Task: estimate the PBEsol result for tetragonal Ag2CuSiTe4 (space group I-42m, No. 121) (ε_[001] = +2%, uniaxial).
Answer: electronic DOS in a window of about ±0.2 eV centered on the Fermi energy 0.441 states/eV per atom, energy relative to the unstrained structure 1.025 meV/atom and σ_uniaxial (tensile > 0) 0.679 GPa

Task: estimate the PBEsol result for monoclinic MgAgSe2O6 (space group C2/m, No. 12) (uniaxial strain ∥ [100]: +2.4%, transverse dimensions constant).
Answer: electronic DOS in a window of about ±0.2 eV centered on the Fermi energy 0.233 states/eV per atom, energy relative to the unstrained structure 0.957 meV/atom and σ_uniaxial (tensile > 0) 0.877 GPa

Q: What does r²SCAN+SOC give for InSn (space group P4/mmm) (+2% uniaxial strain along [100])?
A: The electronic DOS in a window of about ±0.2 eV centered on the Fermi energy is 0.498 states/eV per atom and the mean magnitude of the group velocity on the Fermi surface is 11.64 10⁵ m/s.

Q: What does mBEEF give for trigonal Hf2ZrSe4Te2 (space group P3m1, No. 156) (P = 1 GPa)?
A: The electronic DOS in a window of about ±0.2 eV centered on the Fermi energy is 0.161 states/eV per atom.

Task: estimate the PBEsol result for TaPt (space group P4/mmm).
Answer: electronic DOS in a window of about ±0.2 eV centered on the Fermi energy 0.554 states/eV per atom and mean magnitude of the group velocity on the Fermi surface 6.312 10⁵ m/s

Q: What does LDA (VWN) give for NiAs-type CrTe (space group P63/mmc)?
A: The electronic DOS in a window of about ±0.2 eV centered on the Fermi energy is 0.581 states/eV per atom, the mean magnitude of the group velocity on the Fermi surface is 3.612 10⁵ m/s, the degree of spin polarisation around E_F is 42.99 % and the maximum atom-resolved spin moment is 3.554 μ_B.
Measurements on it find an ordered moment of 2.45 μB (NiAs type, for Cr).

Task: estimate the PBEsol result for rhombohedral Zr2SbS (space group R3m, No. 160).
Answer: electronic DOS in a window of about ±0.2 eV centered on the Fermi energy 0.577 states/eV per atom, mean magnitude of the group velocity on the Fermi surface 4.984 10⁵ m/s, G_Hill 65.15 GPa, Young's modulus (Voigt–Reuss–Hill average) 166.4 GPa, elastic stiffness c11 187.6 GPa and elastic stiffness c12 69.35 GPa

Task: estimate the PBEsol result for orthorhombic Ca2CuO3 (space group Immm, No. 71) (ε_[100] = -1%, uniaxial).
Answer: electronic DOS in a window of about ±0.2 eV centered on the Fermi energy 0.116 states/eV per atom, energy relative to the unstrained structure 0.669 meV/atom and σ_uniaxial (tensile > 0) -1.788 GPa

Task: estimate the PBEsol+SOC result for cubic Gd3CoSn (space group Pm-3m, No. 221).
Answer: electronic DOS in a window of about ±0.2 eV centered on the Fermi energy 0.939 states/eV per atom, maximum atom-resolved spin moment 6.779 μ_B and largest magnitude of the atomic orbital moment μ_L 0.054 μ_B

Q: What does optB86b-vdW give for orthorhombic HfVC (space group Pmn2_1, No. 31)?
A: The electronic DOS in a window of about ±0.2 eV centered on the Fermi energy is 0.717 states/eV per atom.

Task: estimate the PBEsol result for NbInSn (space group Cmcm) (on the lattice of ZrInSn).
Answer: electronic DOS in a window of about ±0.2 eV centered on the Fermi energy 0.448 states/eV per atom

Q: What does MS2 give for cubic SrLaCuGa (space group F-43m, No. 216) (lattice parameters set to CaLaCuGa values)?
A: The electronic DOS in a window of about ±0.2 eV centered on the Fermi energy is 0.624 states/eV per atom and the mean magnitude of the group velocity on the Fermi surface is 4.946 10⁵ m/s.

Q: What does PBEsol give for tetragonal SrHfCoAs2 (space group I-4m2, No. 119)?
A: The electronic DOS in a window of about ±0.2 eV centered on the Fermi energy is 0.470 states/eV per atom, the degree of spin polarisation around E_F is -59.80 %, the G_Hill is 28.92 GPa, the Young's modulus (Voigt–Reuss–Hill average) is 76.40 GPa, the elastic stiffness c11 is 116.9 GPa and the elastic stiffness c12 is 65.74 GPa.

Q: What does r²SCAN+SOC give for tetragonal AuZn2Al (space group I-4m2, No. 119)?
A: The electronic DOS in a window of about ±0.2 eV centered on the Fermi energy is 0.341 states/eV per atom and the mean magnitude of the group velocity on the Fermi surface is 9.871 10⁵ m/s.

Q: What does PBEsol give for RhAgCu4 (space group P4/mmm)?
A: The electronic DOS in a window of about ±0.2 eV centered on the Fermi energy is 0.684 states/eV per atom, the G_Hill is 46.63 GPa, the Young's modulus (Voigt–Reuss–Hill average) is 128.2 GPa, the elastic stiffness c11 is 220.5 GPa, the elastic stiffness c12 is 131.3 GPa and the elastic stiffness c13 is 163.1 GPa.

Task: estimate the HSE06 result for B2 VRu (space group Pm-3m, No. 221) (uniaxial strain ∥ [111]: +4.5%, transverse dimensions constant).
Answer: electronic DOS in a window of about ±0.2 eV centered on the Fermi energy 1.217 states/eV per atom, mean magnitude of the group velocity on the Fermi surface 3.901 10⁵ m/s, energy relative to the unstrained structure 25.55 meV/atom and σ_uniaxial (tensile > 0) 13.93 GPa